Calculated properties

BaAuSn (Imm2) / r2SCAN / mean atoms-in-molecules (AIM) charge on Ba: 1.27 e / mean atoms-in-molecules (AIM) charge on Au: -1.00 e / mean atoms-in-molecules (AIM) charge on Sn: -0.28 e
Pd9Bi2Te (P4/mmm) / r2SCAN / L*: 84 / CIE a*: -1 / CIE 1976 b* coordinate: 3 / colour coordinate C* (CIELAB): 3
NiPtBi4 (P21/c) / r²SCAN+rVV10 / main component Vzz of the EFG tensor at Ni: -2.20 ×10²¹ V/m² / EFG asymmetry (Ni): 0.17 / absolute value of eQV_zz/h at the nickel nucleus: 8.61 MHz / position of the highest-frequency peak in the nickel NQR spectrum: 4.32 MHz
Na2U3S8 (C2/m) / r²SCAN+rVV10 / number of 6d electrons per uranium atom in filled states: 2.5 / number of 5f electrons per uranium atom in filled states: 2.8 / centroid of the occupied U 5f PDOS (E_VBM = 0): -1.43 eV / number of 3p electrons per sulfur atom in filled states: 4.4 / centroid of the occupied S 3p PDOS (E_VBM = 0): -2.72 eV